{"formula": "monoclinic Ag4Au3In5", "sg": "#8", "case": "(010) biaxial strain, ε = -2.25%", "xc": "PBEsol", "volume [Å3/atom]": 19}
{"formula": "Mg5SeTe4", "sg": "I-4", "xc": "PET-OMat-S+D3(BJ) (machine-learned potential)", "heat of formation [eV/atom]": -0.9}
{"formula": "orthorhombic GeSi5W3", "sg": "#42", "case": "(001) biaxial strain, ε∥ = +4.5%, ε⊥ = 0", "xc": "r²SCAN+D3(BJ)-ATM", "remark": "doubtful: the average over energy may be far from the value at the Fermi level itself, and can even change the other way", "DOS within ~0.2 eV of EF [states/eV per atom]": 0.088}
{"formula": "rhombohedral Al3NO3", "sg": "#166", "xc": "PBEsol", "volume [Å3/atom]": 9}
{"formula": "rock-salt InN", "sg": "#225", "expt.": "InN (P63mc): Debye temperature = 660 K (298 K)", "xc": "PBE+rVV10L", "Hill-averaged Poisson ratio": 0.255, "longitudinal sound speed in the polycrystalline material [km s⁻¹]": 5.966, "aggregate shear-wave velocity VS [km s⁻¹]": 3.419, "ΘD (elastic) [K]": 482.1}
{"formula": "monoclinic Al4BInN6", "sg": "#8", "case": "3 GPa", "xc": "GLLB-SC", "remark": "doubtful", "directionally averaged hole effective mass (harmonic mean) [m₀]": 1.020}
{"formula": "trigonal Ga3In2N6Sc", "sg": "#157", "xc": "PBE", "calculated energy band gap [eV]": 1.5}
{"formula": "cubic O6Pb2SnTi", "sg": "#225", "case": "under uniaxial strain of +2% in the [110] direction", "xc": "PBE0", "calculated minimum vertical band gap [eV]": 4.791}